Calculations on the B–Na complex (B(Si)–Na(i)) in alpha-quartz silicon dioxide (space group #154) (charge -1, spin 1/2, about C1 symmetry, nucleus: B with 4 O at 1.44 to 1.51 Å, part of the defect, 5.3 Å from the atom with the most spin) with hybrid DFT (HSE06) (remark: this charge is never the stable one; in a test radical the isotropic part was over 25% off the all-electron value) yield an isotropic hyperfine parameter a for ¹¹B of 0.05 MHz and an axial part b of the boron-11 hyperfine tensor (where A∥ = a + 2b) of 0.14 MHz.
Calculations on one impact of a neutral 25 eV Ar atom on fluorinated monoclinic HfO2(-111), with 18.3 F per nm² (incident at 75° from the normal, on a line that passes 0.66 Å from F 1.8 Å above the top and 1.29 Å from F 1.0 Å above the top, slab at 0 K) with r2SCAN molecular dynamics (remark: one trajectory, not a mean) yield a residual kinetic energy of the retained atoms when the run ends at 240 fs of 3.79 eV, a net potential energy gained by the end of the 240 fs simulation of 4.64 eV and a cumulative energy removed by heat-bath damping at the end of the run (t = 240 fs) of 1.80 eV.
With DFT-PBEsol, we obtain for substitutional Fe (Ir site) at the 1/2⟨110⟩ dislocation of 60° character in iridium (space group #225) (slip vector 1/2⟨110⟩ on (111), line sense along ⟨110⟩, one defect per 8.1 Å of dislocation length) a core-centre distance of the minimum-energy site of 1.6 Å.
Calculations on diffusion of the pair of substitutional Cl and a vacancy on N sites along the (11-22) twin boundary in WC-type TaN with RPBE (remark: not checked against measurements; not relaxed in its magnetic state) yield a lowest activation energy for migration along the boundary minus that in the bulk of -0.68 eV and a migration barrier in the easiest direction minus the bulk's, plus the segregation energy of -5.54 eV.
Calculations on the C–H complex (C(O)–H(i)) in monoclinic gallia (O site surrounded by 3 Ga atoms averaging 1.91 Å away, m_tot(q = 0) = 1 μB, m_tot(q = -1) = 0 μB) with HISS (remark: one charge is never the lowest (negative U); the host also self-traps holes; such values missed their lab check) yield a 0 K emission peak width (FWHM) for capture of a VBM hole by the -1 charge state of 0.56 eV.
Calculations on the gas-phase abstraction by OH from Cu(dmap)2, giving Cu(CH3N(CH3)CH2C(CH3)O)(dmap) and H2O (dmap: 1-dimethylamino-2-propoxide) with transition-state theory with Eckart tunneling on ωB97M-V//ωB97X-D3(BJ) (remark: not checked against measurements; spin-contaminated; overstated, as the saddle lies below the reactants) yield a log₁₀[k∞(100 °C)/(cm³ molec⁻¹ s⁻¹)] of -9.7, a log₁₀[k∞(200 °C)/(cm³ molec⁻¹ s⁻¹)] of -10.4, a log₁₀[k∞(300 °C)/(cm³ molec⁻¹ s⁻¹)] of -10.9 and a log₁₀[k∞(400 °C)/(cm³ molec⁻¹ s⁻¹)] of -11.3.
Calculations on a Re atom occupying an Al lattice site in alpha-aluminium oxide (lowest-energy configuration for each charge state) with DD-r2SCAN (remark: the supercell may bias an open shell's anisotropy; not checked against measurements) yield a minimum eigenvalue of the elastic dipole tensor P(q = +1), electron chemical potential at the VBM (positive for a defect that expands the host) of 11.4 eV, a middle of the three eigenvalues of the elastic dipole P, charge state q = +1, Fermi level pinned at the VBM, P > 0 for expansion of 11.4 eV and a P_max(q = +1, EF = E_VBM), largest eigenvalue of the elastic dipole tensor (positive = expansion) of 18.3 eV.
With r2SCAN+rVV10, we obtain for an O atom (in C9H21O3Ti; bonded to C and Ti; one of 2 alike) of the adsorbed product of the step O-H* + Ti(OiPr)4 → O-Ti(OiPr)3* + iPrOH on hydroxyl-terminated wurtzite ZnO(0001) with bridging OH at a surface density of 5.6 nm⁻² (areal coverage of 0.92 per square nanometer) (remark: the slab has an unscreened polarization field; the product may have lower forms) an internuclear distance of the oxygen-carbon bond of 1.41 Å, an internuclear distance of the oxygen-titanium bond of 1.88 Å and a z − z(top heavy atom of the adsorbate-free surface) of 2.8 Å.
With r2SCAN with half a core hole, we obtain for an O atom (neighbours Ga at 1.83 Å (which has 4 O), Zn at 1.88 Å (4 O), Zn at 1.92 Å (4 O); 3.75 Å from the defect) at an O vacancy (charge +2; the missing O was bonded to 1 Ga and 2 Zn; nearest metals Zn at 2.4 Å, Ga at 2.4 Å, Zn at 3.0 Å, Zn at 3.2 Å and Zn at 3.5 Å) in amorphous Ga-Zn oxide (Ga:Zn = 1:2) (1 eV broadening, energy scale calibrated to ZnO's measured peak) (remark: such values missed their lab check; a learned potential made the glass) an oxygen K-edge photoabsorption onset (defined by σ reaching 0.25 Mb) of 531.99 eV, an absorption-weighted mean photon energy ⟨E⟩ at the O K edge from 528 to 548 eV of 539.13 eV, a position of the 1st of 3 absorption peaks at the O K edge of 536.9 eV, a hν at the 2nd of 3 O K-edge absorption maxima of 538.8 eV and an energy of the 3rd of 3 peaks in the O K-edge XAS spectrum of 544.6 eV.
With hybrid DFT (HSE06), we obtain for Si on B's site next to a vacancy of B in BN (space group F-43m) (charge -1, spin 1/2, about Cs symmetry, nucleus: Si with 4 N at 1.62 to 1.74 Å, part of the defect, 3.97 Å from the atom with the most spin) (remark: the isotropic part lacks core polarization) an isotropic ²⁹Si hyperfine parameter A_iso of -0.92 MHz and a ²⁹Si anisotropic HFCC A_aniso (A∥ = A_iso + 2A_aniso) of -0.58 MHz.
Calculations on Se on Si's site next to interstitial Ni in diamond cubic Si (space group Fd-3m) (charge +2) with DFT (r2SCAN) (remark: such values missed their lab check; one k-point can split like atoms by about 0.3 eV; the frozen core may make Si's shifts 10 to 20% too large) yield an initial-state chemical shift of the silicon 2p binding energy for one atom 3.6 Å from the centre of the defect, referenced to the perfect lattice of 0.63 eV, an initial-state chemical shift of the silicon 2p binding energy for one atom 3.9 Å from the centre of the defect, referenced to the perfect lattice of 0.55 eV, an initial-state chemical shift of the silicon 2p binding energy for one atom 4.0 Å from the centre of the defect, referenced to the perfect lattice of 0.65 eV, a Si 2p binding energy shift from the defect-free crystal in the initial-state approximation, for one atom 4.5 Å from the defect centre (lower value of 2 site types at this distance) of 0.47 eV and an initial-state Si 2p core-level binding energy shift relative to the pristine crystal, averaged over 2 atoms at 4.5 Å from the defect center (higher value of 2 inequivalent site types at that distance) of 0.57 eV.
Calculations on the reaction Sn(tfac)* + 3 F* → Sn vacancy + SnF3(tfac)(g) (tfac = trifluoroacetylacetonate) at a top Sn atom (originally bonded to 6 F) on SnF4(001) (1.65 nm² cell) with r2SCAN+rVV10 (remark: not checked against measurements) yield a desorption energy of the etching product of 4.51 eV.